Task: estimate the SOGGA result for Ti2FeNi9 (P4/mmm).
Answer: density of states within about 0.4 eV of the Fermi level 0.608 states/eV per atom, spin polarisation near the Fermi level -22.83 % and largest spin moment on one atom 3.009 μB

Task: estimate the sX-LDA result for Zr4S2Se5Te (P3m1) (under biaxial strain of +1.5% in the (0001) plane) (remark: doubtful).
Answer: density of states within about 0.4 eV of the Fermi level 0.180 states/eV per atom